Simulation summary

Compound, Case, Method, Remark, Result
reaction Ni(tmeda)(CH3)Cl* → Ni(tmeda)Cl* + CH3* on Al/Ni-terminated NiAl(110), tmeda: tetramethylethylenediamine, harmonic transition-state theory on RPBE//rev-vdW-DF2, a bond is so stretched that an adsorbate may be little more than its pieces; the saddle has no imaginary mode on a rigid slab, base-10 logarithm of the forward reaction rate constant in s⁻¹ at 200 °C 11.0; base-10 logarithm of the forward reaction rate constant in s⁻¹ at 300 °C 11.4; base-10 logarithm of the forward reaction rate constant in s⁻¹ at 400 °C 11.7
CH3CH2OH + I → CH3CH2O + HI reaction with all species adsorbed on Cu(111), -, harmonic transition-state theory on optB88-vdW//rev-vdW-DF2, "the same calculation in rev-vdW-DF2 missed its lab check on barriers; only an estimate, as no saddle converged", "lg(k_f/s⁻¹) at 200 °C, site-normalised, unit coverages -2.5; lg(k_f/s⁻¹) at 300 °C, site-normalised, unit coverages 0.1; lg(k_f/s⁻¹) at 400 °C, site-normalised, unit coverages 2.0; log10 of the reverse rate constant in s⁻¹ at 300 °C, per site at unit coverages 11.6"
the reaction CHCHCHCHCHCH* → CHCHCHCH* + C2H2* on Mo(110), -, harmonic transition-state theory on RPBE//rev-vdW-DF2, -, "base-10 logarithm of the forward reaction rate constant in s⁻¹ at 200 °C 8.0; base-10 logarithm of the forward reaction rate constant in s⁻¹ at 300 °C 8.9; base-10 logarithm of the forward reaction rate constant in s⁻¹ at 400 °C 9.5; log10 of the reverse rate constant in s⁻¹ at 300 °C, per site at unit coverages -1.4"
H dissociation step AlH(N(CH3)3)(ad) → Al(N(CH3)3)(ad) + H(ad) on the Al/Co-terminated CoAl(110) slab, -, harmonic transition-state theory on RPBE//rev-vdW-DF2, -, "base-10 logarithm of the forward reaction rate constant in s⁻¹ at 200 °C 13.0; base-10 logarithm of the forward reaction rate constant in s⁻¹ at 300 °C 13.1; base-10 logarithm of the forward reaction rate constant in s⁻¹ at 400 °C 13.1; log10 of the reverse rate constant in s⁻¹ at 300 °C, per site at unit coverages 10.6"
elementary step CH3CO* + * → CH3C* + O* on Rh(211), -, harmonic transition-state theory on r2SCAN+rVV10//rev-vdW-DF2, the same calculation in rev-vdW-DF2 missed its lab check on barriers; the slab's lower magnetic state isn't used, "base-10 logarithm of the forward reaction rate constant in s⁻¹ at 200 °C 3.7; base-10 logarithm of the forward reaction rate constant in s⁻¹ at 300 °C 5.0; base-10 logarithm of the forward reaction rate constant in s⁻¹ at 400 °C 6.0; log10 of the reverse rate constant in s⁻¹ at 300 °C, per site at unit coverages 3.3"
MoF(a) → Mo(a) + F(a) step on a hexagonal MoSi2(10-11) slab terminated by Si, -, harmonic transition-state theory on RPBE//rev-vdW-DF2, the saddle has no imaginary mode on a rigid slab; an earlier saddle may be higher, "base-10 logarithm of the forward reaction rate constant in s⁻¹ at 200 °C 0.9; base-10 logarithm of the forward reaction rate constant in s⁻¹ at 300 °C 2.9; base-10 logarithm of the forward reaction rate constant in s⁻¹ at 400 °C 4.3; log10 of the reverse rate constant in s⁻¹ at 300 °C, per site at unit coverages 9.5"
elementary step Al(CH3)Cl2* + * → Al(CH3)Cl* + Cl* on Ru(0001), -, harmonic transition-state theory on RPBE//rev-vdW-DF2, "a bond is so stretched that an adsorbate may be little more than its pieces; the path may not begin at the reactant's pose; no saddle, as the path falls straight to the products", base-10 logarithm of the forward reaction rate constant in s⁻¹ at 200 °C 12.5; base-10 logarithm of the forward reaction rate constant in s⁻¹ at 300 °C 12.5; base-10 logarithm of the forward reaction rate constant in s⁻¹ at 400 °C 12.4
"CH3CH(ads) → CH2CH(ads) + H(ads) on NiSi(010) (Ni/Si termination, b < a < c)", -, harmonic transition-state theory on rev-vdW-DF2, "this method missed its lab check on barriers; the barrier may be too low, as DFT didn't follow the whole path", "base-10 logarithm of the forward reaction rate constant in s⁻¹ at 200 °C 2.0; base-10 logarithm of the forward reaction rate constant in s⁻¹ at 300 °C 3.8; base-10 logarithm of the forward reaction rate constant in s⁻¹ at 400 °C 5.0; log10 of the reverse rate constant in s⁻¹ at 300 °C, per site at unit coverages 4.3"
Al(CH3CH(CH2)CH3)3Cl* → Al(CH3CH(CH2)CH3)2Cl* + CH3CH(CH2)CH3* on the Al-terminated Al3Ti(110) surface, -, harmonic transition-state theory on rev-vdW-DF2, "this method missed its lab check on barriers; no saddle, as the path falls straight to the products", "base-10 logarithm of the forward reaction rate constant in s⁻¹ at 200 °C 9.3; base-10 logarithm of the forward reaction rate constant in s⁻¹ at 300 °C 9.9; base-10 logarithm of the forward reaction rate constant in s⁻¹ at 400 °C 10.4; log10 of the reverse rate constant in s⁻¹ at 300 °C, per site at unit coverages 6.6"
the reaction CH3C(C)CH2* → CH2CC* + CH3* on Al-terminated RuAl(100), -, harmonic transition-state theory on optB88-vdW//rev-vdW-DF2, "the same calculation in rev-vdW-DF2 missed its lab check on barriers; a stray imaginary mode, so a lower structure may lie near", "base-10 logarithm of the forward reaction rate constant in s⁻¹ at 200 °C -0.8; base-10 logarithm of the forward reaction rate constant in s⁻¹ at 300 °C 1.7; base-10 logarithm of the forward reaction rate constant in s⁻¹ at 400 °C 3.4; log10 of the reverse rate constant in s⁻¹ at 300 °C, per site at unit coverages 2.3"
"CH2CO* → CH2* + CO* on Si-terminated RhSi(011) (MnP type, lattice parameters b < a < c)", -, harmonic transition-state theory on RPBE//rev-vdW-DF2, -, "base-10 logarithm of the forward reaction rate constant in s⁻¹ at 200 °C 6.4; base-10 logarithm of the forward reaction rate constant in s⁻¹ at 300 °C 7.7; base-10 logarithm of the forward reaction rate constant in s⁻¹ at 400 °C 8.7; log10 of the reverse rate constant in s⁻¹ at 300 °C, per site at unit coverages 7.7; log10 of the fraction of gas-phase collisions with the surface that lead to reaction at 300 °C -3.5"
CHCHCCHCH + O → CHCHCCHC + OH reaction with all species adsorbed on Ni(111), -, harmonic transition-state theory on r2SCAN+rVV10//rev-vdW-DF2, the same calculation in rev-vdW-DF2 missed its lab check on barriers, "lg(k_f/s⁻¹) at 200 °C, site-normalised, unit coverages -1.0; lg(k_f/s⁻¹) at 300 °C, site-normalised, unit coverages 1.5; lg(k_f/s⁻¹) at 400 °C, site-normalised, unit coverages 3.3; log10 of the reverse rate constant in s⁻¹ at 300 °C, per site at unit coverages 2.8"
"splitting of surface-bound SiH3CH3 into surface-bound CH3 and SiH3 on the Si-terminated (210) face of TiSi (b shortest, a longest)", -, harmonic transition-state theory on optB88-vdW//rev-vdW-DF2, the same calculation in rev-vdW-DF2 missed its lab check on barriers, "base-10 logarithm of the forward reaction rate constant in s⁻¹ at 200 °C 0.2; base-10 logarithm of the forward reaction rate constant in s⁻¹ at 300 °C 2.4; base-10 logarithm of the forward reaction rate constant in s⁻¹ at 400 °C 3.9; log10 of the reverse rate constant in s⁻¹ at 300 °C, per site at unit coverages 6.6; log10 of the fraction of gas-phase collisions with the surface that lead to reaction at 300 °C -5.1"
NH2NH* decomposition to NH2* and NH* over the N-terminated (10-11) facet of epsilon-TaN, -, harmonic transition-state theory on rev-vdW-DF2, this method missed its lab check on barriers, "base-10 logarithm of the forward reaction rate constant in s⁻¹ at 200 °C 10.7; base-10 logarithm of the forward reaction rate constant in s⁻¹ at 300 °C 11.2; base-10 logarithm of the forward reaction rate constant in s⁻¹ at 400 °C 11.6; log10 of the reverse rate constant in s⁻¹ at 300 °C, per site at unit coverages -15.7"
reaction BBB* → B2* + B* on Ru/Si-terminated CsCl-type RuSi(110), -, harmonic transition-state theory on optB88-vdW//rev-vdW-DF2, the same calculation in rev-vdW-DF2 missed its lab check on barriers; the surface itself rearranges; the saddle has no imaginary mode on a rigid slab, base-10 logarithm of the forward reaction rate constant in s⁻¹ at 200 °C -0.3; base-10 logarithm of the forward reaction rate constant in s⁻¹ at 300 °C 2.1; base-10 logarithm of the forward reaction rate constant in s⁻¹ at 400 °C 3.8
reaction ScHCl2* + H* → ScCl2* + H2* on the Al/Sc-terminated Al3Sc(111) surface, -, harmonic transition-state theory on rev-vdW-DF2, "this method missed its lab check on barriers; the saddle is only one stage's, and another may be higher; DFT didn't follow the whole path", "lg(k_f/s⁻¹) at 200 °C, site-normalised, unit coverages 4.2; lg(k_f/s⁻¹) at 300 °C, site-normalised, unit coverages 5.8; lg(k_f/s⁻¹) at 400 °C, site-normalised, unit coverages 7.0; log10 of the reverse rate constant in s⁻¹ at 300 °C, per site at unit coverages 9.6"
the reaction Al(CH3CH(CH2)CH3)I2* → Al(CH3CH(CH2)CH3)I* + I* on Al-terminated θ-CuAl2(001), -, harmonic transition-state theory on r2SCAN+rVV10//rev-vdW-DF2, the same calculation in rev-vdW-DF2 missed its lab check on barriers, "base-10 logarithm of the forward reaction rate constant in s⁻¹ at 200 °C 10.6; base-10 logarithm of the forward reaction rate constant in s⁻¹ at 300 °C 11.0; base-10 logarithm of the forward reaction rate constant in s⁻¹ at 400 °C 11.3; log10 of the reverse rate constant in s⁻¹ at 300 °C, per site at unit coverages 10.2; log10 of the fraction of gas-phase collisions with the surface that lead to reaction at 300 °C 0.0"
reaction Ti(N(CH3)2)2Cl2* + H* → Ti(N(CH3)2)Cl2* + HN(CH3)2* on N/Ti-terminated TiN(100), -, harmonic transition-state theory on RPBE//rev-vdW-DF2, "the saddle is only one stage's, and another may be higher; DFT didn't follow the whole path", "lg(k_f/s⁻¹) at 200 °C, site-normalised, unit coverages 2.4; lg(k_f/s⁻¹) at 300 °C, site-normalised, unit coverages 4.4; lg(k_f/s⁻¹) at 400 °C, site-normalised, unit coverages 5.9; log10 of the reverse rate constant in s⁻¹ at 300 °C, per site at unit coverages 3.9"
dissociation of adsorbed SiClF2 into adsorbed SiF2 and adsorbed Cl on the Si-terminated (021) surface of C49-TiSi2 (indexed with a < c < b), -, harmonic transition-state theory on rev-vdW-DF2, this method missed its lab check on barriers; no saddle was found on the path, "base-10 logarithm of the forward reaction rate constant in s⁻¹ at 200 °C 9.4; base-10 logarithm of the forward reaction rate constant in s⁻¹ at 300 °C 10.1; base-10 logarithm of the forward reaction rate constant in s⁻¹ at 400 °C 10.7; log10 of the reverse rate constant in s⁻¹ at 300 °C, per site at unit coverages 6.3"
"reaction CH3O(a) → CH3(a) + O(a) on PtSi(011), Si termination, b < a < c axis convention", -, harmonic transition-state theory on RPBE//rev-vdW-DF2, -, base-10 logarithm of the forward reaction rate constant in s⁻¹ at 200 °C -10.2; base-10 logarithm of the forward reaction rate constant in s⁻¹ at 300 °C -6.2; base-10 logarithm of the forward reaction rate constant in s⁻¹ at 400 °C -3.5
reaction Ta(CH3)2* + H* → Ta(CH3)* + CH4* on Si-terminated TaSi2(10-12), -, harmonic transition-state theory on rev-vdW-DF2, this method missed its lab check on barriers, "lg(k_f/s⁻¹) at 200 °C, site-normalised, unit coverages 4.6; lg(k_f/s⁻¹) at 300 °C, site-normalised, unit coverages 6.2; lg(k_f/s⁻¹) at 400 °C, site-normalised, unit coverages 7.2; log10 of the reverse rate constant in s⁻¹ at 300 °C, per site at unit coverages 1.0"
formation of SiClN(C(CH3)(NCH(CH3)2))(CH(CH3)2)* and Cl* from SiCl2N(C(CH3)(NCH(CH3)2))(CH(CH3)2)* on the CoSi2(110) surface terminated by Co and Si atoms, -, harmonic transition-state theory on rev-vdW-DF2, this method missed its lab check on barriers; the saddle has no imaginary mode on a rigid slab, "base-10 logarithm of the forward reaction rate constant in s⁻¹ at 200 °C 10.2; base-10 logarithm of the forward reaction rate constant in s⁻¹ at 300 °C 10.7; base-10 logarithm of the forward reaction rate constant in s⁻¹ at 400 °C 11.1; log10 of the reverse rate constant in s⁻¹ at 300 °C, per site at unit coverages 8.1"
breakdown of SiF(CH3)3 already adsorbed on iridium (111) into SiF(CH3)2* and CH3*, -, harmonic transition-state theory on rev-vdW-DF2, this method missed its lab check on barriers, "base-10 logarithm of the forward reaction rate constant in s⁻¹ at 200 °C 0.5; base-10 logarithm of the forward reaction rate constant in s⁻¹ at 300 °C 2.3; base-10 logarithm of the forward reaction rate constant in s⁻¹ at 400 °C 3.6; log10 of the reverse rate constant in s⁻¹ at 300 °C, per site at unit coverages -4.2; log10 of the fraction of gas-phase collisions with the surface that lead to reaction at 300 °C -9.4"
surface reaction SiH2N(C(CH3)(NCH3))(CH3)(ads) → SiHN(C(CH3)(NCH3))(CH3)(ads) + H(ads) on CoSi(100) (Co/Si termination), -, harmonic transition-state theory on optB88-vdW//rev-vdW-DF2, the same calculation in rev-vdW-DF2 missed its lab check on barriers, "base-10 logarithm of the forward reaction rate constant in s⁻¹ at 200 °C 8.3; base-10 logarithm of the forward reaction rate constant in s⁻¹ at 300 °C 9.2; base-10 logarithm of the forward reaction rate constant in s⁻¹ at 400 °C 9.9; log10 of the reverse rate constant in s⁻¹ at 300 °C, per site at unit coverages 13.1"
dissociation of adsorbed SiH2F2 into SiH2F* and F* on Si-terminated t-WSi2(112) (tetragonal), -, harmonic transition-state theory on r2SCAN+rVV10//rev-vdW-DF2, the same calculation in rev-vdW-DF2 missed its lab check on barriers, "base-10 logarithm of the forward reaction rate constant in s⁻¹ at 200 °C 5.3; base-10 logarithm of the forward reaction rate constant in s⁻¹ at 300 °C 6.3; base-10 logarithm of the forward reaction rate constant in s⁻¹ at 400 °C 7.0; log10 of the reverse rate constant in s⁻¹ at 300 °C, per site at unit coverages -2.8; log10 of the fraction of gas-phase collisions with the surface that lead to reaction at 300 °C -6.7"
reaction Al(N(CH3)2)3* → Al(N(CH3)2)2* + N(CH3)2* on Al/Rh-terminated RhAl(110) precovered with 12.4 F per nm², 1.77 nm² of surface per periodic cell, harmonic transition-state theory on RPBE//rev-vdW-DF2, "the surface itself rearranges; the layer rearranges into a higher form than its reference, and a lower one may exist; an adsorbed state may be short-lived; the layer has a lower arrangement that the search missed; the layer rearranges into a lower form than its reference; may include a further rebuilding of the surface; may be too fast, as any rise to the separated fragments isn't counted", base-10 logarithm of the forward reaction rate constant in s⁻¹ at 200 °C 10.2; base-10 logarithm of the forward reaction rate constant in s⁻¹ at 300 °C 10.6; base-10 logarithm of the forward reaction rate constant in s⁻¹ at 400 °C 10.8
reaction Nb(CH3)3Cl2* + H* → Nb(CH3)3Cl* + HCl* on Si-terminated NbSi2(10-12), -, harmonic transition-state theory on RPBE//rev-vdW-DF2, "a lower path, on which other bonds change too, may exist", "lg(k_f/s⁻¹) at 200 °C, site-normalised, unit coverages -2.6; lg(k_f/s⁻¹) at 300 °C, site-normalised, unit coverages 0.3; lg(k_f/s⁻¹) at 400 °C, site-normalised, unit coverages 2.4; log10 of the reverse rate constant in s⁻¹ at 300 °C, per site at unit coverages 0.8"
elementary step SiH4* + * → SiH3* + H* on W(110), -, harmonic transition-state theory on RPBE//rev-vdW-DF2, it probably has a faster way to split, "base-10 logarithm of the forward reaction rate constant in s⁻¹ at 200 °C 12.8; base-10 logarithm of the forward reaction rate constant in s⁻¹ at 300 °C 12.8; base-10 logarithm of the forward reaction rate constant in s⁻¹ at 400 °C 12.8; log10 of the reverse rate constant in s⁻¹ at 300 °C, per site at unit coverages 9.6; log10 of the fraction of gas-phase collisions with the surface that lead to reaction at 300 °C 0.0"
reaction cyclo[CCHCHCHCH]* → CHCHCHCHC* on Si-terminated ZrSi2(021) (axes c < a < b), -, harmonic transition-state theory on optB88-vdW//rev-vdW-DF2, the same calculation in rev-vdW-DF2 missed its lab check on barriers, "base-10 logarithm of the forward reaction rate constant in s⁻¹ at 200 °C 4.3; base-10 logarithm of the forward reaction rate constant in s⁻¹ at 300 °C 6.0; base-10 logarithm of the forward reaction rate constant in s⁻¹ at 400 °C 7.1; log10 k_b(300 °C) in s⁻¹, backward reaction 7.3"
reaction Co(cyclo[CCHCHCHCH])(Cp)* → Co(Cp)* + cyclo[CCHCHCHCH]* on Co(0001), -, harmonic transition-state theory on rev-vdW-DF2, this method missed its lab check on barriers; the saddle has no imaginary mode on a rigid slab, "base-10 logarithm of the forward reaction rate constant in s⁻¹ at 200 °C 4.9; base-10 logarithm of the forward reaction rate constant in s⁻¹ at 300 °C 6.3; base-10 logarithm of the forward reaction rate constant in s⁻¹ at 400 °C 7.4; log10 of the reverse rate constant in s⁻¹ at 300 °C, per site at unit coverages 11.3"
the reaction AlClI2* → AlClI* + I* on Al-terminated γ-TiAl(110), -, harmonic transition-state theory on optB88-vdW//rev-vdW-DF2, the same calculation in rev-vdW-DF2 missed its lab check on barriers; no saddle was found on the path, "base-10 logarithm of the forward reaction rate constant in s⁻¹ at 200 °C 12.6; base-10 logarithm of the forward reaction rate constant in s⁻¹ at 300 °C 12.8; base-10 logarithm of the forward reaction rate constant in s⁻¹ at 400 °C 12.9; log10 of the reverse rate constant in s⁻¹ at 300 °C, per site at unit coverages 12.5; log10 of the fraction of gas-phase collisions with the surface that lead to reaction at 300 °C 0.0"
*CH2NH → *CHNH + *H on Al3Ta(110) (Al-terminated), -, harmonic transition-state theory on RPBE//rev-vdW-DF2, -, base-10 logarithm of the forward reaction rate constant in s⁻¹ at 200 °C 4.7; base-10 logarithm of the forward reaction rate constant in s⁻¹ at 300 °C 6.2; base-10 logarithm of the forward reaction rate constant in s⁻¹ at 400 °C 7.3; log10 of the fraction of gas-phase collisions with the surface that lead to reaction at 300 °C -5.2